First-principles data

Ti2VSi2 (P4/mbm) was studied in PBEsol+DMFT, where its largest long-lived d-shell local moment in the paramagnetic state equals 0.294 Bohr magnetons, its maximum instantaneous local moment of a d shell equals 1.935 Bohr magnetons and its mass enhancement m*/m equals 1.248.
A film, in (110) orientation, of FeSi2 (~8 Å thick, outermost Fe replaced by Co) was studied in PBEsol+DMFT, where its largest long-lived d-shell local moment in the paramagnetic state equals 0.290 Bohr magnetons, its maximum instantaneous local moment of a d shell equals 1.605 Bohr magnetons and its mass enhancement m*/m equals 1.269.
Within PBEsol+DMFT, substitutional antimony on the silicon site in Heusler Co2MnSi (1/8 substitution) is found to have a largest long-lived d-shell local moment in the paramagnetic state of 3.364 Bohr magnetons and a maximum instantaneous local moment of a d shell of 3.550 Bohr magnetons.
Within PBEsol+DMFT, the Al4Ti2Y (100) surface (I4/mmm) (6.8 Å thin film) is found to have a largest long-lived d-shell local moment in the paramagnetic state of 0.350 Bohr magnetons, a maximum instantaneous local moment of a d shell of 1.697 Bohr magnetons and a mass enhancement m*/m of 1.178.
Substitutional vanadium on the cadmium site in CdCu2SiS4 (Pmn2_1) (1/4 substitution) was studied in PBEsol+DMFT, where its largest long-lived d-shell local moment in the paramagnetic state equals 2.907 Bohr magnetons and its maximum instantaneous local moment of a d shell equals 3.023 Bohr magnetons.
Substitutional antimony on the molybdenum site in δ1-MoN (Sb doping level: 12.5%) was studied in PBEsol+DMFT, where its largest long-lived d-shell local moment in the paramagnetic state equals 0.235 Bohr magnetons and its maximum instantaneous local moment of a d shell equals 1.730 Bohr magnetons.
Mo2Ti2C3 (P-1) was studied in PBEsol+DMFT, where its largest long-lived d-shell local moment in the paramagnetic state equals 0.071 Bohr magnetons, its maximum instantaneous local moment of a d shell equals 1.722 Bohr magnetons and its mass enhancement m*/m equals 1.094.
The (110) surface of LiMoOsAl (F-43m) (4.3 Å film) was studied in PBEsol+DMFT, where its largest long-lived d-shell local moment in the paramagnetic state equals 0.269 Bohr magnetons, its maximum instantaneous local moment of a d shell equals 1.806 Bohr magnetons and its mass enhancement m*/m equals 1.118.